Within GGA-PBEsol, Zr<sub>2</sub>PtNiSi<sub>4</sub> (Pm, no. 6) is found to have an average distance from the Zr site to its 10 nearest neighbors of 2.849 angstrom.

KCaZrTaO<sub>6</sub> (F-43m, no. 216) (pressure: 4 GPa) was studied in r²SCAN, where its lattice constant a equals 8.063 angstrom, its theoretical density equals 5.668 g/cm³, its average nearest-neighbour interatomic distance equals 2.155 angstrom, its shortest Ca–X distance (X in the first shell) equals 2.851 angstrom, its first-shell Ca bond distance (max.) equals 2.851 angstrom and its dilatation ΔV/V equals -2.045 %.

Within r²SCAN, CsGeIBr<sub>2</sub> (P4/mmm, no. 123) is found to have a directional harmonic mean hole mass ⟨1/m<sub>h</sub>*⟩⁻¹ of 0.059 m_e.

Within r²SCAN, Cs2PtAuO6 (Fm-3m) is found to have an average DOS within approximately ±0.2 eV of the Fermi level of 1.226 states/eV per atom.

Within HSE06@PBE, a sheet of AlIn4GaTe3Se3 (+0.75% biaxial strain in its plane) (remark: doubtful) is found to have an IP of 5.81 eV.

Within GGA-PBE, Sc6InN7 (R-3m) (+0.75% uniaxial strain along [11-20]) is found to have a strain-induced change in total energy of 0.666 meV atom⁻¹ and a uniaxial stress (tension positive) of 2.594 GPa.

In the lab, Ta (Im-3m) shows a density of 16.6 g/cm³ (cubic) and a = 3.31 Å (bcc). body-centered cubic Ta was studied in GGA-PBE, where its theoretical density equals 16.42 g/cm³, its average nearest-neighbour interatomic distance equals 2.875 angstrom, its lattice constant a equals 3.320 angstrom and its average distance from the Ta site to its 8 nearest neighbors equals 2.875 angstrom.

SnSi3O8 (R3m) was studied in rigid-ion Morse (force field) (remark: without LO-TO splitting), where its ω<sub>max</sub>(Γ) equals 1134 cm-1.

Au<sub>3</sub>Ag<sub>2</sub> (P4/mmm, no. 123) was studied in PET-OMat-S (machine-learned potential), where its second-order elastic constant C<sub>11</sub> equals 103.7 GPa, its second-order elastic constant C<sub>12</sub> equals 119.2 GPa, its second-order elastic constant C<sub>13</sub> equals 108.5 GPa, its second-order elastic constant C<sub>33</sub> equals 135.8 GPa and its second-order elastic constant C<sub>44</sub> equals 39.21 GPa.

A sheet of WTe<sub>2</sub> was studied in r²SCAN (remark: without LO-TO splitting), where its ω<sub>max</sub>(Γ) equals 246 cm-1.

Experiment gives unstrained Se (grey (trigonal), P3121) a band gap of 1.8 eV. Within HSE, Se (P3<sub>1</sub>21, no. 152) ((0001) plane strained biaxially by -2.25%) is found to have a theoretical bandgap energy of 0.87 eV.

Fe<sub>6</sub>CoPd<sub>5</sub> (P4/mmm, no. 123) was studied in MACE-MPA-0 (machine-learned potential) (remark: without LO-TO splitting), where its ω<sub>max</sub>(Γ) equals 225 cm-1.